4H-silicon carbide, La-for-Si substitution, 4H polytype, quasi-cubic (k) Si site, neutral, 1 unpaired electron; r2SCAN meta-GGA; distance of the lanthanum atom from its nominal lattice position 0.16 angstrom